Simulation summary

| Compound | Symmetry | Functional | Result |
|---|---|---|---|
| ZnBaPF | P4/nmm | r2SCAN | me* (∥ ab) 0.18 m0; electron effective mass me* along the c direction 2.5 m0 |
| ordered BaSe0.2S0.8 | Immm | r2SCAN+rVV10 | electron mass parallel to the b-axis 0.43 m0; electron m* (∥ a) 0.45 m0; electron effective mass me* along the c direction 0.47 m0 |
| Na2S2O3 | P21/c | r2SCAN | electron mass parallel to the b-axis 2.2 m0; electron effective mass me* at 9° from c 2.4 m0; effective electron mass at 9° to the a* axis 7.5 m0 |
| Fe2RaS4 | I4/m | r2SCAN | me* (∥ ab) 3.7 m0; electron effective mass me* along the c direction 2.9 m0 |
| CaSn2O4 | Imma | r2SCAN | electron m* (∥ a) 0.42 m0; electron mass parallel to the b-axis 0.73 m0; electron effective mass me* along the c direction 0.75 m0 |
| TaLi2O3 | C2/m | r2SCAN | electron mass 13° off the [10−1] direction 1.3 m0; electron mass 13° off the [101] direction 2.0 m0; electron mass parallel to the b-axis 3.8 m0 |
| LiGeVTe3 | P21/m | r2SCAN+rVV10 | electron mass parallel to the b-axis 4.2 m0; electron m* at 14° relative to the a–b plane normal 25 m0 |
| NiC2N2H4S4 | P21/c | r2SCAN+rVV10 | electron mass 10° off the [101] direction 3.9 m0; electron mass 7° off the [10−1] direction 5.2 m0; electron mass parallel to the b-axis 8.8 m0 |
| B6P | R-3m | r2SCAN | me* (∥ ab) 0.48 m0; electron effective mass me* along the c direction 0.26 m0 |
| K2W3O12Te | P21/c | r2SCAN | electron effective mass me* at 7° from c 1.1 m0; effective electron mass at 7° to the a* axis 3.7 m0 |
| InTlS2-III | - | r2SCAN | me* (∥ ab) 0.33 m0; electron effective mass me* along the c direction 0.31 m0 |
| SnFeZnO4 | P4122 | r2SCAN+U | me* (∥ ab) 0.28 m0; electron effective mass me* along the c direction 0.29 m0 |
| K2Rb3CsAs2 | P3m1 | r2SCAN+rVV10 | me* (∥ ab) 0.19 m0; electron effective mass me* along the c direction 0.16 m0 |
| CaNpO8Se2 | P-1 | r2SCAN | electron mass parallel to the b-axis 7.6 m0 |
| MnLaPoO6 | C2/c | r2SCAN+U | electron mass parallel to the b-axis 1.2 m0; electron m* at 25° relative to the a axis 1.4 m0; electron mass 2° off the [101] direction 2.1 m0 |
| In2PdK3O6 | C2/m | r2SCAN | electron m* (∥ a) 8.4 m0; electron mass parallel to the b-axis 14 m0 |